Q: What does LAK on r²SCAN geometries give for a Zn atom (neighbours O at 1.87, 1.90 and 1.93 Å; nearest metal In at 2.99 Å; 1.94 Å from the defect) at an O vacancy (charge +2; the missing O was bonded to 1 In and 3 Zn; nearest metals Zn at 1.9 Å, Zn at 2.1 Å, In at 2.6 Å, Zn at 2.9 Å and Ga at 3.3 Å) in amorphous InGaZnO4 quenched at 270 K/ps (remark: such values missed their lab check; a learned potential made the glass; includes a lasting rearrangement of the glass)?
A: The nuclear quadrupole coupling constant C_Q of ⁶⁷Zn is 50.1 MHz and the EFG tensor asymmetry is 0.24.

Q: What does HSE06 give for Pd on Ga's site in wurtzite GaN (space group P63mc) (in its lowest form at each charge) (remark: not checked against measurements)?
A: The relaxation volume ΔV_rel of the 0 charge state is 5.3 Å³, the rate of change of formation energy with (001) in-plane biaxial tensile strain at charge 0 is -96 meV/% and the formation energy change per unit tensile strain under [100] uniaxial stress, defect charge 0 is -33 meV/%.

Task: estimate the LC-ωPBE-D3(BJ)/SMD//B3LYP-D4 result for the aqueous-phase hydrolysis of the Sc-O linkage by H3O⁺ in the Sc(OH)F(H2O)-OSc(OH)2(H2O) cluster representing Sc2O3 (3 further explicit waters, etchant at 1 mol/L, hydrolysis) (remark: this method missed its lab check; the change with temperature is unreliable; the metal has fewer neighbors than in many solids, so may react far more easily than its film; the metal may hold too few waters; ωB97M-V's barriers on metals are below measured ones; forms with a further bridge, which can be much lower, were left out).
Answer: log10 k (Eyring, per bond, k in s⁻¹, 80 °C, 1 M etchant) 4.1 and log10 k (Eyring, per bond, k in s⁻¹, 160 °C, 1 M etchant) 5.4

Q: What does B2GP-PLYP-D3(BJ)//ωB97X-D3(BJ) give for gaseous CCl3I (name: trichloroiodomethane) (remark: not checked against measurements)?
A: The IP_ad (cation is a complex of weakly interacting fragments) is 9.36 eV, the vertical electron affinity (VEA) is 0.61 eV, the adiabatic electron affinity is 1.73 eV and the vertical detachment energy (VDE) of the anion is 2.91 eV.

Q: What does LDA give for polar orthorhombic (Pca21) Hf0.5Zr0.5O2 with Ti on 12.5% of the cation sites ((001) film at +2% biaxial strain, one quasi-random Hf14Zr14Ti4O64 cell, single domain, axis 1 the long one and 3 along the polarization as counted from fluorite) (remark: not checked against measurements)?
A: The elastic stiffness C11 is 225 GPa, the elastic stiffness C22 is 356 GPa, the elastic stiffness C33 is 343 GPa, the elastic stiffness C23 is 104 GPa, the elastic stiffness C13 is 60 GPa and the elastic stiffness C12 is 61 GPa.

Q: What does r²SCAN+rVV10 give for an O atom (bonded to Ru, and to Ni of the surface) of intact adsorbed RuO4 on NiSi(010) (clean surface, Pnma indexing, b = shortest axis) (coverage 0.89 per nm²) (remark: the thin slab distorts; the surface is metastable, as it has a lower form; partly dissociated, with a bond stretched by over 18%; at best metastable, as a reacted form is lower)?
A: The O–Ru bond length is 1.79 Å, the O(adsorbate)-Ni(surface) bond distance is 1.84 Å and the height relative to the topmost heavy atom of the surface before adsorption is 1.8 Å.

Q: What does PBEsol ΔSCF on r²SCAN+rVV10 geometries give for an S atom (bonded to H and C, and to Ru of the surface; donating an H bond to O) of intact adsorbed BuSH on (2×2)-O_hcp/Ru(0001) at θ_O = 0.25 (coverage 0.99 per nm²) (remark: its lab check passed, but had no case like this)?
A: The S 2p3/2 core-level binding energy relative to E_F (calibrated against one experimental peak) is 163.31 eV.

Q: What does scalar-relativistic r²SCAN give for the isolated neutral N–Zn diatomic system (lowest electronic state found, positive if the Zn end is positive)?
A: The electric dipole moment at an internuclear distance of 0.125 Å is -1.07 D, the electric dipole moment at an internuclear distance of 0.15 Å is -0.59 D, the electric dipole moment at an internuclear distance of 0.2 Å is -0.11 D, the electric dipole moment at an internuclear distance of 0.25 Å is 0.46 D, the electric dipole moment at an internuclear distance of 0.3 Å is 1.21 D and the electric dipole moment at an internuclear distance of 0.35 Å is 2.11 D.

Q: What does r2SCAN give for N at the coincidence interface of Rh(111) with N-terminated wurtzite AlN(000-1) (one solute atom per 0.75 nm², matched at 4:3 surface cells, rotated by 30°, AlN strained by -0.1% and -0.1%) (remark: this method missed its lab check; an idealized interface, with no sites tried inside the AlN)?
A: The Rice-Wang change in work of separation per solute atom, solute on the Rh fracture surface (negative if embrittling) is -1.59 eV and the change in the Griffith work of interfacial separation due to the solute (solute on the Rh fracture surface) is -0.34 J/m2.

Task: estimate the r²SCAN+SOC + Boltzmann transport with a constant mean free path result for CaSn (space group Cmcm) (r2SCAN structure, axes c < a < b) (remark: not checked against measurements).
Answer: orbital contribution to the transverse MR ratio (3-axis avg., B·λ = 100 T·nm) 0.97 %, orbital contribution to the transverse MR ratio (3-axis avg., B·λ = 1000 T·nm) 30 %, three-axis-averaged longitudinal orbital magnetoresistance at Bλ = 100 T·nm 0.13 % and three-axis-averaged longitudinal orbital magnetoresistance at Bλ = 1000 T·nm 3.5 %

Task: estimate the PBE0-D3(BJ)//ωB97X-D3(BJ) result for the reaction GeH3Br(g) + e⁻ → GeH3⁻(g) + Br(g) (remark: not checked against measurements).
Answer: 0 K thermochemical threshold energy 1.92 eV

Q: What does r²SCAN+rVV10 give for WF6 on the Co(0001) surface covered by one monolayer of H occupying fcc threefold hollows (coverage 1.19 per nm², intact)?
A: The adsorbate net charge from Bader analysis is -0.18 e, the ΔWF on adsorption is 0.56 eV and the adsorbate spin magnetic moment from Hirshfeld partitioning (absolute value) is 0.06 μB.

Task: estimate the ωB97M-V//PBE0-D3(BJ) result for the gas-phase reaction BCl2(NHMe) → BHCl2 + HN=CH2 (remark: not checked against measurements).
Answer: single-step enthalpy barrier at 298 K 273.4 kJ/mol, activation Gibbs energy ΔG‡ at 298 K and 1 bar for a single step 276 kJ/mol, activation Gibbs energy ΔG‡ at 500 K and 1 bar for a single step 277 kJ/mol and activation Gibbs energy ΔG‡ at 700 K and 1 bar for a single step 279 kJ/mol

Q: What does r²SCAN+rVV10 give for the reaction PH3(g) → PH2* + H* (dissociative adsorption) at the two atoms of one dimer (bare Si and bare Si) on clean Si(001)-2×1, with one Ga atom in the nearest like top site that isn't bonded to the site (2.36 nm² cell)?
A: The new P-Si bond length in the product is 2.27 Å and the new H-Si bond length in the product is 1.49 Å.

Q: What does PBE0-D3(BJ)/SMD//B3LYP-D4 give for the rupture of the Si–N linkage of Si(NH2)3-NHSiH3, a molecular model of silicon nitride, by HF together with H3PO4 in aqueous medium (3 further explicit waters, etchant at 1 mol/L, its parts already together, an alternative to the lowest path found, associative path) (remark: this method missed its lab check; the vibrations don't confirm a saddle; ωB97M-V's Si-N barriers are far below those from measured etch rates)?
A: The free energy of activation ΔG_act (25 °C, max. rise from reactants or any prior minimum) is 99.3 kJ/mol.

Task: estimate the transition-state theory on r²SCAN+rVV10 result for the reaction Mo(NMe2)4 → C8H23MoN4* + H* (by C-H scission; Mo(NMe2)4 = tetrakis(dimethylamido)molybdenum) at a full inhibitor layer of acetic acid (bound by AcOH → C2H3O2* + ½ H2; 7.4 per nm²), less one molecule per cell, on bare W(110) (1.48 nm² cell, gas at 10 Pa) (remark: not checked against measurements; an unconfirmed saddle; the inhibitors move aside, over an unknown barrier; with estimated vibrations).
Answer: Arrhenius activation energy of the reaction from the adsorbed state at 250 °C 2.10 eV, log10 of the frequency factor for reaction of the adsorbed molecule in s⁻¹ at 250 °C 8.6, log10 of the first-order rate constant for reaction of the adsorbed species, in s⁻¹, at 250 °C -11.6 and log10 of the reactive uptake coefficient at 250 °C -26.8